{"compound": "amorphous SiO2 with 4.1 OH/nm²", "system": "band of the C-C stretch of CH3 bonded to C (mixed with the N-C stretch of CH2 bonded to C and N; the lower in wavenumber of 2 such; one mode per cell) at the reacting site before the step O-H* + (O)2Hf(NEtMe)2* → (O)3Hf(NEtMe)* + HNEtMe (earlier: Hf(NEtMe)4 binds at O-H and loses NEtMe as HNEtMe, then the grafted group loses NEtMe as HNEtMe to another O-H), slab model with a cell area of 1.5 nm²", "method": "DFT (PBEsol)", "remark": "not checked against measurements; one small patch, and a learned potential made the glass", "IR band intensity per simulation cell (electric field along the surface normal) [km/mol]": 0.0}
{"compound": "Si–N bond cleavage by aqueous OH⁻ in the silicon nitride cluster model SiF3-N(SiH3)2", "system": "extra explicit waters: 2, etchant: 1 M, mechanism: associative", "method": "LC-ωPBE-D3(BJ)/SMD//B3LYP-D4", "remark": "this method missed its lab check; no saddle was found, so a constrained structure stands in for it; in ωB97M-V/SMD it lies below a neighboring minimum, so is no barrier from that side", "first transition-state free energy with respect to infinitely separated reactants (silicon–oxygen bond formation and hydrogen transfer, 25 °C) [kJ/mol]": 35.5}
{"compound": "amorphous Ga-Zn oxide (Ga:Zn = 1:2)", "system": "O atom (bonded to 2 Ga and 2 Zn; 2.80 Å from the defect) at interstitial H (charge -1; as H on metal; nearest metals Zn at 1.7 Å, Ga at 1.7 Å, Zn at 2.7 Å, Zn at 3.0 Å and Zn at 3.1 Å)", "method": "DFT (r2SCAN)", "remark": "such values missed their lab check; a learned potential made the glass; usually not the lowest form at this charge", "¹⁷O C_Q [MHz]": -2.07, "quadrupole asymmetry parameter η": 0.40}
{"compound": "hydroxyl-terminated monoclinic HfO2 (-111) (terminal OH: 2.3 nm⁻², bridging OH: 2.3 nm⁻², H2O: 2.3 nm⁻²)", "system": "O atom (bonded to Ru; one of 2 alike) of intact adsorbed RuO4, coverage = 0.76/nm2", "method": "PBEsol ΔSCF on r2SCAN+rVV10 geometries", "remark": "not checked against measurements; a bond of the surface opens; less sure, as electrons probably drifted into a level that the hole pulls down", "O 1s core-electron binding energy shift (ΔCEBE) relative to O bound to Ru in an isolated RuO4 molecule [eV]": -3.39}
{"compound": "bare Cu2O(111)", "system": "surface Cu atom (bonded to O, and to O of the adsorbate; 0.6 Å below the adsorbate-free surface's top heavy atom) beside intact adsorbed acetylacetone (enol), coverage 0.81 per nm²", "method": "PBEsol ΔSCF on r2SCAN+rVV10 geometries", "remark": "its lab check passed, but had no case like this; another termination may be more stable; the surface is metastable, as it has a lower form; includes a rearrangement of the slab; its calibration, in a metal, may not carry over; less sure for a transition metal in a compound", "Cu 2p3/2 core ionization energy (relative to the vacuum level of the surface with no adsorbate, calibrated using one experimental peak) [eV]": 937.67}
{"compound": "bilayer of HfSSe (S-Hf-Se from the bottom) on HfSSe (Se-Hf-S from the bottom) sliding from AcB CaB to AcB AbC stacking", "system": "sites labeled bottom to top, uppercase for anions and lowercase for cations", "method": "rev-vdW-DF2", "remark": "not checked against measurements; sensitive to the choice of valence shells", "line energy of a shear domain wall in the Frenkel-Kontorova model [eV/nm]": 0.633, "energy per unit length of a tensile strain soliton (FK model) [eV/nm]": 0.994, "tensile soliton width (Frenkel-Kontorova model) [nm]": 7.29}
{"compound": "InP (indium phosphide)", "system": "indium antisite on the phosphorus site (InP), N↑ − N↓ equivalent to 3 μB at q = +1 and 2 μB at q = 0", "method": "DFT (r2SCAN)", "remark": "such barriers missed their lab check, and real ones can be far lower", "nonradiative electron capture barrier in the Marcus approximation, charge state +1 before capture [eV]": 0.13, "classical h⁺ capture barrier (CCD curve crossing, q_initial = 0) [eV]": 0.07, "Marcus activation energy for hole capture by the defect in charge state 0 [eV]": 0.05}
{"compound": "clean W(110)", "system": "Co atom (in C11H10Co2O5; bonded to 4 C and Co, and to 2 W of the surface) of the adsorbed product of the step CCTBA → CO* + C11H10Co2O5* (CCTBA dissociates at its Co-C bond), coverage = 0.88/nm2", "method": "PBEsol ΔSCF on r2SCAN+rVV10 geometries", "remark": "not checked against measurements; the product may have lower forms; less sure for a transition metal in a compound", "core-level Co 2p3/2 binding-energy shift (relative to Co bonded to 5 C and Co in gaseous CCTBA, after adding the adsorbate-free surface's work function) [eV]": -2.99}
{"compound": "fluorine-terminated germanium (110) with one Ge-F bond per top-layer atom", "system": "etch step (*Ge)(*GeF)2GeF + H2O(g) → (*Ge)(*GeF)GeF(OH) + *GeHF (H2O breaking the Ge-Ge chain bond), lateral cell size: 1.36 nm²", "method": "r2SCAN+rVV10", "zero-point contribution to the activation barrier measured from the adsorbed reactant [eV]": -0.16, "vibrational zero-point correction to the saddle-point energy relative to the infinitely separated reactants [eV]": -0.06, "vibrational zero-point correction to ΔE_ads of the unreacted molecule [eV]": 0.11, "ZPE(product) − ZPE(separated reactants) [eV]": 0.02}
{"compound": "gas-phase dissociative electron attachment e⁻ + BMe2(OPh) → BMe2 + OPh⁻", "method": "PBE0-D3(BJ)//ωB97X-D3(BJ)", "remark": "not checked against measurements", "reaction threshold energy from thermochemistry at 0 K [eV]": 2.70}
{"compound": "rutile SnO2", "space_group": "P42/mnm", "system": "Ta on Sn's site next to a vacancy of Sn, in its lowest form at each charge", "method": "DFT (r2SCAN)", "remark": "not checked against measurements", "charge-state transition level (-2/-3) referenced to the VBM [eV]": 1.23, "pressure coefficient of the (-2/-3) transition level relative to the valence band maximum [meV/GPa]": 10, "pressure coefficient of the (-2/-3) transition level relative to the conduction band, as depth below the CBM [meV/GPa]": 44}
{"compound": "one Cu adatom at the triangular-microfaceted B step of the Os(0001) surface", "method": "RPBE", "ΔE(terrace → step foot) [eV]": -0.370}
{"compound": "hydroxylated (-111) surface of monoclinic ZrO2 with 4.5 bridging OH groups per nm²", "system": "P atom (in ClP; bonded to Cl, and to 2 O of the surface) of reacted PCl3 (split into ClP (on O) and 2 × Cl (on Zr)), coverage = 0.75/nm2", "method": "r2SCAN on r2SCAN+rVV10 geometries", "remark": "other products may be lower", "Bader effective charge of phosphorus in the ground state [e]": 1.92, "net Bader charge of the core-ionized phosphorus atom, core-hole charge included [e]": 1.66, "adsorbate's uptake of Bader electrons in response to core ionisation (overstates the charge transfer)": 0.71}
{"compound": "clean Al(111)", "system": "C atom (in CO; bonded to O, and to Al of the surface) of the adsorbed product of the step W(CO)6 → W(CO)5* + CO*, coverage = 0.91/nm2", "method": "PBEsol ΔSCF on r2SCAN+rVV10 geometries", "remark": "its lab check passed, but had no case like this; the product may have lower forms", "binding energy of the C 1s photoemission line (zero at the Fermi level, calibrated using one measured line) [eV]": 285.85}
{"compound": "NbSi2 (niobium disilicide)", "space_group": "P6222", "system": "tantalum diffusing by the vacancy mechanism, Nb-site substitutional–vacancy pair, vacancy also on the Nb site", "method": "optB86b-vdW on r2SCAN geometries", "remark": "not checked against measurements; an upper bound; activation energies built on it missed their lab check", "migration barrier in all three dimensions [eV]": 4.84, "highest transition-state energy among the impurity hops, referenced to the ground-state impurity–vacancy complex [eV]": 4.73}
{"compound": "aqueous Al(OH)2(H2O)-PH2 + OH⁻ reaction (Al–P cleavage, AlP cluster model)", "system": "3 more waters included explicitly, 1 mol dm⁻³ etchant, proceeds by hydrolysis", "method": "DLPNO-CCSD(T)/CBS//B3LYP-D4 plus ωB97M-V/SMD solvation", "remark": "this method missed its lab check; in ωB97M-V/SMD it lies below a neighboring minimum, so is no barrier from that side; includes the metal's uptake of water; the metal may hold too few waters", "free energy of the hydrogen-transfer transition state TS2 with respect to the isolated reactants at 25 °C [kJ/mol]": -60.1}
{"compound": "atomic O on the Si-terminated MnP-type RhSi(011) surface", "system": "axes b < a < c, the most weakly bound atom of an adsorbed layer of 10.1 O atoms/nm² (8 per cell), with the others left on the surface, most stable site", "method": "rev-vdW-DF2", "remark": "the layer reconstructs the surface, and other reconstructions may be lower; metastable, as a structure with a displaced host atom lies over 1 eV lower", "greatest distance moved by a host atom under the combined influence of the cell's O atoms [Å]": 2.18, "energy cost of the host-lattice distortion caused by all O atoms in the cell together [eV]": 7.89}
{"compound": "hexagonal lanthanum oxide", "space_group": "P-3m1", "system": "substitutional iron impurity at the lanthanum site (FeLa), N↑ − N↓ equivalent to 4 μB at q = -1 and 3 μB at q = -2", "method": "DD-r2SCAN", "remark": "it has rearranged away from the named sites; one vibration describes it poorly; such values missed their lab check", "Huang–Rhys factor in charge state -1, starting from the geometry of charge state -2": 44, "effective mode energy in charge state -1, one-dimensional -1/-2 configuration coordinate [meV]": 39, "effective mode energy in charge state -2, one-dimensional -1/-2 configuration coordinate [meV]": 19}
{"compound": "atomic carbon adsorbed as a layer on Rh(100)", "system": "periodic surface cell of 1.16 square nanometres", "method": "rev-vdW-DF2", "E_f per adsorbate at 0.9 nm⁻² (average, referenced to CH4(g) and H2(g)) [eV]": 0.63, "E_f per adsorbate at 3.4 nm⁻² (average, referenced to CH4(g) and H2(g)) [eV]": 0.70, "E_f per adsorbate at 5.2 nm⁻² (average, referenced to CH4(g) and H2(g)) [eV]": 0.83, "E_f per adsorbate at 6.9 nm⁻² (average, referenced to CH4(g) and H2(g)) [eV]": 0.91, "E_f per adsorbate at 8.6 nm⁻² (average, referenced to CH4(g) and H2(g)) [eV]": 1.10, "E_f per adsorbate at 10.3 nm⁻² (average, referenced to CH4(g) and H2(g)) [eV]": 1.21}
{"compound": "non-crystalline In-Ga oxide of metal composition In:Ga = 1:5", "system": "O atom (bonded to 3 Ga; 2.86 Å from the defect) at an O vacancy with one H 3.0 Å away (charge -1; as H on metal; the missing O was bonded to 3 Ga; the metals nearest to the vacant site are Ga at 1.4 Å, Ga at 1.7 Å, Ga at 2.2 Å, Ga at 3.5 Å and Ga at 3.5 Å)", "method": "DFT (r2SCAN)", "remark": "such values missed their lab check; a learned potential made the glass; metals trap two of the electrons, and in HSE06 such forms are almost never as stable as charge +1; includes a lasting rearrangement of the glass", "¹⁷O C_Q [MHz]": 4.85, "quadrupole asymmetry parameter η": 0.51}
{"compound": "Si(111)-2×2 with adatoms, otherwise clean", "system": "reaction I* + H* → HI(g) (recombinative desorption) at an adatom and the nearest rest atom (Ge-I and Ge-H), 1.54 nm² simulation cell", "method": "rev-vdW-DF2//r2SCAN+rVV10", "remark": "r2SCAN+rVV10 missed its lab check on barriers; no saddle was found", "activation energy Ea [eV]": 1.65}
{"compound": "uncharged 180° domain wall in an SnS-type monolayer of Sn2SeTe (Sn and Se above, Sn and Te below)", "system": "wall begun between two rows, 2 walls / 10 cells", "method": "DFT-LDA", "remark": "not checked against measurements; the walls overlap; the wall may be at a saddle, and functionals differ widely", "domain wall energy (negative if stripe domains are favored) [meV/Å]": 8.82, "maximum polar displacement between domain walls normalized to the single-domain value": 0.89}
{"compound": "Si(100)-2×1 fully terminated by H–Si–Si–H dimers", "system": "reaction Si-H* + SiH3(NiPr2) → Si-NiPr2* + SiH4 (ligand's swap with surface hydrogen), computational cell spanning 1.18 nm^2", "method": "r2SCAN+rVV10", "change in outward dipole moment per cell from the initial surface to the transition state [e Å]": 0.23, "Hirshfeld charge on the reacting H atom in the transition state [e]": -0.11, "Hirshfeld charge on the reacting N atom in the transition state [e]": -0.10, "Δμ⊥ per cell after the step vs. the surface before it (positive outward, any gas product removed) [e Å]": 0.34}
{"compound": "reactant complex of the gas-phase reaction Ru(acac)2(CO) + cyclo[NHSiH2NHSiH2] → RuH(cyclo[NSiH2NHSiH2])(acac)2(CO)", "system": "singlet; second reactant: a molecular model of a silazane ring of two Si; surface modeled: silicon nitride; acac: acetylacetonate", "method": "ωB97M-V//ωB97X-D3(BJ)", "remark": "not checked against measurements; a structure keeps a stray imaginary mode", "H(298 K) − ΣH(free reactants, 298 K) [kJ/mol]": -116.8}
{"compound": "4H-silicon carbide", "system": "substitutional magnesium impurity at the silicon site paired with a substitutional titanium impurity at the silicon site (MgSi–TiSi), hk configuration on Si sites, total magnetic moment 3 μ_B for q = +1 and 2 μ_B for q = 0", "method": "hybrid DFT (HSE06)", "remark": "the spin is unsure; the pair isn't bound at some charges; such energies were too low in their lab check", "vertical photoluminescence energy for electron capture at charge +1 [eV]": 2.69, "vertical absorption energy for exciting a valence band electron to the defect at charge +1 [eV]": 0.46}
{"compound": "0.25 ML O(hcp)/Ru(0001)-(2×2)", "system": "surface Ru atom (bonded to O and 9 Ru, and to O of the adsorbate; 1.1 Å below the adsorbate-free surface's top heavy atom) beside the adsorbed product of the step MeOH → OMe* + H* (MeOH dissociates at a bond to H), coverage = 0.99/nm2", "method": "RPBE ΔSCF on r2SCAN+rVV10 geometries", "remark": "the product may have lower forms", "binding energy of the Ru 3d5/2 photoemission line (zero at the Fermi level, calibrated using one measured line) [eV]": 280.24, "ΔEB(Ru 3d5/2) relative to the substrate line [eV]": 0.25}
{"compound": "antiparallel bilayer of CdI2-type ZnBr2 on SnSe2 sliding from AbC AcB to AbC BaC stacking", "system": "stacking notation starts at the bottom, capitals mark anions, common in-plane lattice imposed on the layers", "method": "optB86b-vdW", "remark": "not checked against measurements", "cell parameter a [Å]": 3.791, "change in the potential step ΔV = V(vacuum above) − V(vacuum below) [mV]": -28.5, "switchable out-of-plane polarization P_2D (half the absolute change in dipole per area) [pC/m]": 0.126}
{"compound": "clean β2(2×4) reconstruction of GaAs(001)", "system": "neutral Bi atom on As's site, 2.55 nm² simulation cell", "method": "rev-vdW-DF2//r2SCAN+rVV10", "remark": "r2SCAN+rVV10 missed its lab check", "energy change on moving the atom from the seventh atomic layer to the outermost layer, negative if favourable [eV]": -0.99, "segregation energy from the seventh atomic layer to the third atomic layer (a fourfold site) (negative if favourable) [eV]": -0.40, "segregation energy from the seventh atomic layer to the third atomic layer (a threefold site next to one anion) (negative if favourable) [eV]": -0.98, "segregation energy from layer 7 to layer 5, negative if favored [eV]": -0.19}
{"compound": "non-crystalline In-Zn oxide of metal composition In:Zn = 1:1", "system": "O atom (bonded to 2 In and 2 Zn; to 1 In and 2 Zn without the defect; 3.32 Å from the defect) at interstitial H (charge -1; as a hydroxyl; nearest metals Zn at 2.4 Å, Zn at 2.5 Å, Zn at 2.8 Å, Zn at 2.8 Å and Zn at 2.8 Å)", "method": "HSE06 on r2SCAN geometries", "remark": "such values missed their lab check; a learned potential made the glass; it may ionize in a larger cell; metals trap two of the electrons, and in HSE06 such forms are almost never as stable as charge +1; the sign means little, as η is near 1", "¹⁷O C_Q [MHz]": -2.56}
{"compound": "ordered Hf0.5Zr0.5O2", "space_group": "Pc", "system": "substitutional strontium impurity at the hafnium site paired with a substitutional tungsten impurity at the hafnium site (SrHf–WHf), ferroelectric orthorhombic phase with alternating (001) planes of Hf and Zr, q = 0", "method": "DFT (r2SCAN)", "remark": "such values missed their lab check", "initial-state O 1s core-level binding energy shift relative to the pristine crystal for an atom 1.0 Å from the defect center [eV]": 1.44, "initial-state O 1s core-level binding energy shift relative to the pristine crystal for an atom 2.3 Å from the defect center [eV]": -0.35, "initial-state O 1s core-level binding-energy shift relative to the perfect crystal (single atom 2.5 Å from the defect center, lower value of the 2 inequivalent sites at that distance) [eV]": -0.59, "mean O 1s BE shift vs. defect-free bulk in the initial-state approximation (2 atoms 2.5 Å from the defect centre, higher-valued of 2 groups at this distance) [eV]": 0.76, "initial-state O 1s core-level binding energy shift relative to the pristine crystal for an atom 2.6 Å from the defect center [eV]": 0.14, "mean O 1s BE shift vs. defect-free bulk in the initial-state approximation (2 atoms 3.2 Å from the defect centre, lower-valued of 2 groups at this distance) [eV]": -0.37}
{"compound": "gaseous PO2", "system": "name: phosphorus dioxide", "method": "binary-encounter-Bethe (BEB) theory on G0W0 levels//ωB97X-D3(BJ)", "remark": "not checked against measurements", "total EI cross section (100 eV) [Å²]": 5.62, "total EI cross section (200 eV) [Å²]": 4.76, "total EI cross section (500 eV) [Å²]": 2.94, "total EI cross section (1000 eV) [Å²]": 1.82}
{"compound": "reaction Ti(CH3)2Cp2* + H* → Ti(CH3)2(Cp)* + CpH* on Si/Ti-terminated Ti5Si3(0001)", "method": "optB88-vdW//rev-vdW-DF2", "remark": "the same calculation in rev-vdW-DF2 missed its lab check; the program warned about an electronic state; a much lower path may exist; only an estimate, as no saddle converged", "activation energy Ea (reference: reactants adsorbed separately) [eV]": 1.96}